Mg2SeTe (R-3m), -0.8% biaxial strain in the (0001) plane | PBEsol on HSE06 bands + spin-orbit coupling | electron mobility at 300 K (mean over directions) 186.7 cm²/(V s) | electron mobility at 300 K (in the strained plane, on average) 188.1 cm²/(V s) | electron mobility at 300 K (normal to the strained plane) 183.8 cm²/(V s) | hole mobility at 300 K (mean over directions) 65.14 cm²/(V s) | hole mobility at 300 K (in the strained plane, on average) 93.92 cm²/(V s) | hole mobility at 300 K (normal to the strained plane) 7.601 cm²/(V s)
ZnSiN2 (zinc silicon nitride) (P3m1, #156), at 3 GPa | PBEsol on HSE06 bands + spin-orbit coupling | electron mobility at 300 K (mean over directions) 505.2 cm²/(V s) | electron mobility at 300 K (in the basal plane) 541.5 cm²/(V s) | electron mobility at 300 K (along c) 432.6 cm²/(V s) | hole mobility at 300 K (mean over directions) 31.93 cm²/(V s) | hole mobility at 300 K (in the basal plane) 41.68 cm²/(V s) | hole mobility at 300 K (along c) 12.43 cm²/(V s)
ZnMoN2 (P6_3/mmc, #194), -0.5% biaxial strain in the (0001) plane | PBEsol on HSE06 bands + spin-orbit coupling | electron mobility at 300 K (mean over directions) 101.8 cm²/(V s) | electron mobility at 300 K (in the strained plane, on average) 90.00 cm²/(V s) | electron mobility at 300 K (normal to the strained plane) 125.3 cm²/(V s) | hole mobility at 300 K (mean over directions) 67.68 cm²/(V s) | hole mobility at 300 K (in the strained plane, on average) 66.74 cm²/(V s) | hole mobility at 300 K (normal to the strained plane) 69.57 cm²/(V s)
GaAl2As2Bi (I-4m2, #119) | PBEsol on HSE06 bands + spin-orbit coupling | electron mobility at 300 K (mean over directions) 12870 cm²/(V s) | electron mobility at 300 K (in the basal plane) 13680 cm²/(V s) | electron mobility at 300 K (along c) 11250 cm²/(V s) | hole mobility at 300 K (mean over directions) 2227 cm²/(V s) | hole mobility at 300 K (in the basal plane) 2981 cm²/(V s) | hole mobility at 300 K (along c) 718.6 cm²/(V s)
CaMg2N2 (P-3m1) | PBEsol on HSE06 bands + spin-orbit coupling | electron mobility at 300 K (mean over directions) 346.4 cm²/(V s) | electron mobility at 300 K (in the basal plane) 313.8 cm²/(V s) | electron mobility at 300 K (along c) 411.7 cm²/(V s) | electron mobility at 300 K (along the stress) 411.7 cm²/(V s) | electron mobility at 300 K (across the stress, on average) 313.8 cm²/(V s)
ordered Sc0.25Ga0.25Al0.5N (P3m1, #156), -1.5% uniaxial strain along [0001] | PBEsol on HSE06 bands + spin-orbit coupling | electron mobility at 300 K (mean over directions) 45.22 cm²/(V s) | electron mobility at 300 K (along the stress) 0.167 cm²/(V s) | electron mobility at 300 K (across the stress, on average) 67.75 cm²/(V s) | hole mobility at 300 K (mean over directions) 18.57 cm²/(V s) | hole mobility at 300 K (along the stress) 0.088 cm²/(V s) | hole mobility at 300 K (across the stress, on average) 27.81 cm²/(V s)
B3 magnesium selenide, +2.4% biaxial strain in the (111) plane | PBEsol on HSE06 bands + spin-orbit coupling | electron mobility at 300 K (mean over directions) 300.4 cm²/(V s) | electron mobility at 300 K (in the strained plane, on average) 307.5 cm²/(V s) | electron mobility at 300 K (normal to the strained plane) 286.2 cm²/(V s) | hole mobility at 300 K (mean over directions) 26.27 cm²/(V s) | hole mobility at 300 K (in the strained plane, on average) 13.35 cm²/(V s) | hole mobility at 300 K (normal to the strained plane) 52.09 cm²/(V s)
TeO3 (R-3c), -0.8% uniaxial strain along [0001] | PBEsol on HSE06 bands + spin-orbit coupling | electron mobility at 300 K (mean over directions) 98.06 cm²/(V s) | electron mobility at 300 K (along the stress) 116.3 cm²/(V s) | electron mobility at 300 K (across the stress, on average) 88.93 cm²/(V s)
B2NP (P-4m2, #115), +2% uniaxial strain along [001] | PBEsol on HSE06 bands + spin-orbit coupling (remark: doubtful) | electron mobility at 300 K (mean over directions) 695.0 cm²/(V s) | electron mobility at 300 K (along the stress) 386.4 cm²/(V s) | electron mobility at 300 K (across the stress, on average) 849.3 cm²/(V s) | hole mobility at 300 K (mean over directions) 457.7 cm²/(V s) | hole mobility at 300 K (along the stress) 440.3 cm²/(V s) | hole mobility at 300 K (across the stress, on average) 466.4 cm²/(V s)
tetragonal GeS2 (I-42d) | PBEsol on HSE06 bands + spin-orbit coupling | electron mobility at 300 K (mean over directions) 19.55 cm²/(V s) | electron mobility at 300 K (in the basal plane) 16.55 cm²/(V s) | electron mobility at 300 K (along c) 25.55 cm²/(V s) | hole mobility at 300 K (mean over directions) 33.64 cm²/(V s) | hole mobility at 300 K (in the basal plane) 28.50 cm²/(V s) | hole mobility at 300 K (along c) 43.92 cm²/(V s)
zinc-blende beryllium monosulfide (F-43m, #216), -2% biaxial strain in the (111) plane | PBEsol on HSE06 bands + spin-orbit coupling | electron mobility at 300 K (mean over directions) 607.6 cm²/(V s) | electron mobility at 300 K (in the strained plane, on average) 602.9 cm²/(V s) | electron mobility at 300 K (normal to the strained plane) 617.0 cm²/(V s) | hole mobility at 300 K (mean over directions) 210.1 cm²/(V s) | hole mobility at 300 K (in the strained plane, on average) 269.9 cm²/(V s) | hole mobility at 300 K (normal to the strained plane) 90.67 cm²/(V s)
GaAlP2 (I-42d) | PBEsol on HSE06 bands + spin-orbit coupling | electron mobility at 300 K (mean over directions) 342.0 cm²/(V s) | electron mobility at 300 K (in the basal plane) 358.2 cm²/(V s) | electron mobility at 300 K (along c) 309.7 cm²/(V s)